Computed values

When trigonal Si₃N₄(101̄0) on top of hexagonal Co(101̄1), which rearranged is calculated with r2SCAN+rVV10 (remark: this method missed its lab check), the film-normal component of the film material's bulk static dielectric tensor is 7.84 and the bulk high-frequency dielectric constant of the film material along the film normal is 4.07.

When Pd5B2 on 6H-SiC(0001) is calculated with r2SCAN meta-GGA, the interfacial energy is 1.25 J/m^2.

When CuZn(110) on a BeO(101̄0) (wurtzite structure) substrate is calculated with r2SCAN+rVV10, the metal–substrate distance is 2.36 Å.

When Os(0001) on AlN(11−20) (wurtzite structure) is calculated with r2SCAN+rVV10 (remark: this method failed its lab check), the ideal work of separation is 2.27 J/m^2, the Wad (capped at 2γ_metal) is 2.27 J/m^2 and the angle of contact is 112 deg.